short-circuited W(110)/Pca2_1-Hf₀.₅Zr₀.₅O₂(001)/W(110) heterostructure, 8 cation planes thick, ordered alloy, bcc W strained to fit the film, abrupt single-domain model, polarization counted from cubic fluorite, with 1/2 H added for each outermost cation at its top interface, at the bottom electrode by RPBE on r²SCAN+rVV10 geometries (remark: the same calculation in r2SCAN+rVV10 missed its lab check; includes any change in the interface's bonding) => change in the interfacial barrier EC − EF on ferroelectric switching (P away from minus toward the electrode) -0.29 eV
short-circuited Pt(001)/PbTiO₃(001)/Pt(001) capacitor with a tetragonal P4mm film, 17 cation planes thick, ending in TiO2, fcc Pt strained to fit the film, abrupt single-domain model, with Zr in place of all the outermost cations at its top interface, at the bottom electrode by PBEsol with a finer k-mesh on r²SCAN+rVV10 geometries (remark: the same calculation in r2SCAN+rVV10 missed its lab check; a band edge is near the Fermi level in r2SCAN+rVV10, so carriers may spill into the film; includes any change in the interface's bonding) => change in the interfacial barrier EC − EF on ferroelectric switching (P away from minus toward the electrode) 0.51 eV
TiN/Al₀.₆₇Sc₀.₃₃N/TiN stack in short circuit ((0001)-oriented wurtzite film, Ti-terminated (111) electrodes), 8 cation planes thick, ordered alloy with zigzag chains of the rarer cation, at +2% biaxial strain, rock-salt TiN strained to fit the film, abrupt single-domain model by RPBE on r²SCAN+rVV10 geometries (remark: the same calculation in r2SCAN+rVV10 missed its lab check; includes any change in the interface's bonding) => change in the interfacial barrier EC − EF on ferroelectric switching (P away from minus toward the electrode) -0.97 eV
short-circuited Mo(110)/Pca2_1-Hf₀.₅Zr₀.₅O₂(001)/Mo(110) heterostructure, 8 cation planes thick, ordered alloy, bcc Mo strained to fit the film, abrupt single-domain model, polarization counted from cubic fluorite, with Nb in place of all the outermost cations and 1/2 O added for each outermost cation at its top interface, at the bottom electrode by LDA on r²SCAN+rVV10 geometries (remark: the same calculation in r2SCAN+rVV10 missed its lab check; includes any change in the interface's bonding) => change in the interfacial barrier EC − EF on ferroelectric switching (P away from minus toward the electrode) 0.20 eV
short-circuited Pd(001)/BaTiO₃(001)/Pd(001) capacitor with a tetragonal P4mm film, 17 cation planes thick, ending in TiO2, fcc Pd strained to fit the film, abrupt single-domain model by LDA on r²SCAN+rVV10 geometries (remark: the same calculation in r2SCAN+rVV10 missed its lab check; carriers spilled into the film in r2SCAN+rVV10, so barriers and fields reflect a pinned band edge, not the interface; includes any change in the interface's bonding) => change in the interfacial barrier EC − EF on ferroelectric switching (P away from minus toward the electrode) 0.53 eV
(001)-oriented SrRuO₃/P4mm-PbTiO₃/SrRuO₃ heterostructure with RuO₂-terminated electrodes under short-circuit boundary conditions, 17 cation planes thick, ending in PbO, cubic perovskite SrRuO3 strained to fit the film, abrupt single-domain model, with Ba in place of all the outermost cations at its top interface, at the bottom electrode by PBEsol on r²SCAN+rVV10 geometries (remark: the same calculation in r2SCAN+rVV10 missed its lab check; carriers spilled into the film in r2SCAN+rVV10, so barriers and fields reflect a pinned band edge, not the interface; sensitive to spin; a band edge is near the Fermi level in r2SCAN+rVV10, so carriers may spill into the film; includes any change in the interface's bonding) => change in the interfacial barrier EC − EF on ferroelectric switching (P away from minus toward the electrode) 0.92 eV
short-circuited Ru(0001)/Pca2_1-Hf₀.₅Zr₀.₅O₂(001)/Ru(0001) heterostructure, single-domain ordered-alloy slab with 8 cation planes, hexagonal close-packed ruthenium strained to match it, abrupt contacts, P = 0 for cubic fluorite by TASK on r²SCAN+rVV10 geometries (remark: the same calculation in r2SCAN+rVV10 missed its lab check; the electrode is strained by up to 5.9%; includes any change in the interface's bonding) => change in the interfacial barrier EC − EF on ferroelectric switching (P away from minus toward the electrode) -0.27 eV
a shorted capacitor of wurtzite Al0.75Y0.25N (0001) between N-ended NbN(111) electrodes, 8 cation planes thick, ordered alloy with zigzag chains of the rarer cation, rock-salt NbN strained to fit the film, abrupt single-domain model by RPBE on r²SCAN+rVV10 geometries (remark: the same calculation in r2SCAN+rVV10 missed its lab check; the electrode is strained by up to 7.4%; an electrode reconstructed; includes any change in the interface's bonding) => change in the interfacial barrier EC − EF on ferroelectric switching (P away from minus toward the electrode) 0.30 eV